Calculated properties

DFT-r2SCAN predicts that NdRh2Cd (space group Pmma, orthorhombic) has a density of electronic states g(E) within roughly 0.2 eV on either side of the Fermi level of 0.851 states/eV per atom.
DFT-HSE06 gives infinite-layer SrCuO2 (space group P4/mmm) (-0.75% uniaxial strain along [001]) a density of electronic states g(E) within roughly 0.2 eV on either side of the Fermi level of 0.140 states/eV per atom, a strain energy per atom of 0.382 meV per atom and a uniaxial stress (+ tensile, − compressive) of -1.283 GPa.
DFT-PBEsol predicts that Ti3WCo2Ge3 (space group Amm2, orthorhombic) has a density of electronic states g(E) within roughly 0.2 eV on either side of the Fermi level of 0.617 states/eV per atom.
DFT-r2SCAN predicts that B2 IrAl (under uniaxial strain of +3% in the [110] direction, other dimensions fixed) (remark: doubtful) has a density of electronic states g(E) within roughly 0.2 eV on either side of the Fermi level of 0.331 states/eV per atom and a Fermi velocity averaged over the Fermi surface of 3.966 10⁵ m/s.
DFT-HSE06 gives Pt4AgPdGe2 (space group Cm, monoclinic) a density of electronic states g(E) within roughly 0.2 eV on either side of the Fermi level of 0.289 states/eV per atom.
GAM gives Au2AgZn (space group P4/mmm) a density of electronic states g(E) within roughly 0.2 eV on either side of the Fermi level of 0.285 states/eV per atom and a Fermi velocity averaged over the Fermi surface of 10.49 10⁵ m/s.
DFT-r2SCAN gives NbPt (space group Pm-3m, cubic) a density of electronic states g(E) within roughly 0.2 eV on either side of the Fermi level of 1.455 states/eV per atom, a Fermi velocity averaged over the Fermi surface of 4.560 10⁵ m/s and a total energy with respect to the Pmma structure of 386.4 meV per atom.
DFT-HSE06 predicts that Y5NiSe4 (space group I4/m, tetragonal) (+0.8% equibiaxial strain in (001)) has a density of electronic states g(E) within roughly 0.2 eV on either side of the Fermi level of 0.567 states/eV per atom, a strain energy per atom of 1.598 meV per atom and an average of the two in-plane principal stresses (tension taken as positive) of 1.284 GPa.
MS2 gives Ba4AsTe3 (space group Pm-3m, cubic) (using the Ba4AsSe3 cell parameters) a density of electronic states g(E) within roughly 0.2 eV on either side of the Fermi level of 0.539 states/eV per atom.
vdW-DF-cx predicts that Co4ZnGaN2 (space group P-6m2, hexagonal) has a density of electronic states g(E) within roughly 0.2 eV on either side of the Fermi level of 0.494 states/eV per atom.
rVV10 gives ScIr2Ga4 (space group R-3m, rhombohedral) a density of electronic states g(E) within roughly 0.2 eV on either side of the Fermi level of 0.486 states/eV per atom.
AM05 gives W4IrRh3 (space group Fmm2, orthorhombic) a density of electronic states g(E) within roughly 0.2 eV on either side of the Fermi level of 0.703 states/eV per atom.
DFT-HSE06 gives AuAgZn2 (space group Fm-3m, cubic) a density of electronic states g(E) within roughly 0.2 eV on either side of the Fermi level of 0.208 states/eV per atom, a Fermi velocity averaged over the Fermi surface of 16.25 10⁵ m/s, a Hill shear modulus of 28.98 GPa, a Young's modulus (Voigt–Reuss–Hill average) of 80.06 GPa, an elastic stiffness c11 of 123.6 GPa and an elastic stiffness c12 of 106.8 GPa.
DFT-r2SCAN predicts that IrPd2Ge4 (space group P-1, triclinic) ([001] axis strained uniaxially by +1%) has a density of electronic states g(E) within roughly 0.2 eV on either side of the Fermi level of 0.312 states/eV per atom, a strain energy per atom of 0.913 meV per atom and a uniaxial stress (+ tensile, − compressive) of 1.427 GPa.
DFT-r2SCAN predicts that La2Cu2Au3 (space group C2/m) (at 1 GPa) has a density of electronic states g(E) within roughly 0.2 eV on either side of the Fermi level of 0.561 states/eV per atom.
DFT-HSE06 predicts that AgAu2Pb (space group Cmc21, orthorhombic) (using the AgAu2Sn cell parameters) (remark: doubtful) has a density of electronic states g(E) within roughly 0.2 eV on either side of the Fermi level of 0.269 states/eV per atom.
optB88-vdW predicts that U3RuRh2Sn3 (space group P-6) (+1% biaxial strain in the (0001) plane) has a density of electronic states g(E) within roughly 0.2 eV on either side of the Fermi level of 1.609 states/eV per atom, a spin polarization near E_F of 84.58 % and a largest local magnetic moment (spin contribution) of 1.879 μB.
DFT-r2SCAN predicts that Ti2TaVN2 (space group P4mm) (-1% biaxial strain in the (100) plane) has a density of electronic states g(E) within roughly 0.2 eV on either side of the Fermi level of 0.451 states/eV per atom, a strain energy per atom of 3.110 meV per atom and an average of the two in-plane principal stresses (tension taken as positive) of -4.208 GPa.
DFT-PBEsol gives SrAg2GeSi (space group I4mm) a density of electronic states g(E) within roughly 0.2 eV on either side of the Fermi level of 0.296 states/eV per atom.
DFT-r2SCAN gives BaCaMn4As4 (space group Pm, monoclinic) (remark: not the ground state) a density of electronic states g(E) within roughly 0.2 eV on either side of the Fermi level of 0.344 states/eV per atom, a spin polarization near E_F of 54.77 % and a largest local magnetic moment (spin contribution) of 4.256 μB.
MN12-L gives Ta2Nb2CN3 (space group Cm, monoclinic) ([100] axis strained uniaxially by -1%) a density of electronic states g(E) within roughly 0.2 eV on either side of the Fermi level of 0.300 states/eV per atom.
DFT-PBEsol predicts that HfTi3C2N2 (space group Pmmm, orthorhombic) (+1% (001) biaxial strain, out-of-plane dimension fixed) has a density of electronic states g(E) within roughly 0.2 eV on either side of the Fermi level of 0.297 states/eV per atom, a strain energy per atom of 4.189 meV per atom and an average of the two in-plane principal stresses (tension taken as positive) of 6.574 GPa.
HISS predicts that Mn3Fe2Ni2 (space group Imm2, orthorhombic) (pressurized to 15 GPa) has a density of electronic states g(E) within roughly 0.2 eV on either side of the Fermi level of 0.254 states/eV per atom, a spin polarization near E_F of -13.15 % and a largest local magnetic moment (spin contribution) of 3.664 μB.
DFT (LDA) predicts that SrNi2Si2 (space group I4/mmm) has a density of electronic states g(E) within roughly 0.2 eV on either side of the Fermi level of 0.587 states/eV per atom.
DFT-r2SCAN predicts that BaLa2Co (space group R-3m, rhombohedral) has a density of electronic states g(E) within roughly 0.2 eV on either side of the Fermi level of 0.873 states/eV per atom, a Fermi velocity averaged over the Fermi surface of 3.277 10⁵ m/s, an elastic stiffness c11 of 35.12 GPa, an elastic stiffness c12 of 20.32 GPa, an elastic stiffness c13 of 9.64 GPa and an elastic stiffness c33 of 30.87 GPa.
DFT-r2SCAN predicts that Ti3AlC (space group Pm-3m, cubic) has a density of electronic states g(E) within roughly 0.2 eV on either side of the Fermi level of 0.570 states/eV per atom.
DFT-r2SCAN predicts that FeCoPt2Ni2 (space group P-6m2, hexagonal) has a density of electronic states g(E) within roughly 0.2 eV on either side of the Fermi level of 0.657 states/eV per atom, a spin polarization near E_F of -56.70 % and a largest local magnetic moment (spin contribution) of 3.235 μB.
DFT-HSE06 gives TiMo2SiN2 (space group P4mm, tetragonal) a density of electronic states g(E) within roughly 0.2 eV on either side of the Fermi level of 0.521 states/eV per atom.
DFT-PBEsol predicts that ZrTa3Pt2Ge4 (space group Cm, monoclinic) ([001] axis strained uniaxially by +1%) has a density of electronic states g(E) within roughly 0.2 eV on either side of the Fermi level of 0.374 states/eV per atom, a strain energy per atom of 0.389 meV per atom and a uniaxial stress (+ tensile, − compressive) of 0.912 GPa.
DFT-r2SCAN predicts that Mo2Co (space group I4/mcm, tetragonal) ([110] axis strained uniaxially by -0.75%) has a density of electronic states g(E) within roughly 0.2 eV on either side of the Fermi level of 1.002 states/eV per atom, a strain energy per atom of 0.646 meV per atom and a uniaxial stress (+ tensile, − compressive) of -2.075 GPa.
r²SCAN+SOC predicts that LaZnGa (space group Ima2, orthorhombic) has a density of electronic states g(E) within roughly 0.2 eV on either side of the Fermi level of 0.378 states/eV per atom and a total energy with respect to the Imm2 structure of 7.23 meV per atom.
DFT (LDA) predicts that WIrO4 (space group Cmmm, orthorhombic) (+0.5% equibiaxial strain in (100)) has a density of electronic states g(E) within roughly 0.2 eV on either side of the Fermi level of 0.278 states/eV per atom, a strain energy per atom of 1.185 meV per atom and an average of the two in-plane principal stresses (tension taken as positive) of 3.388 GPa.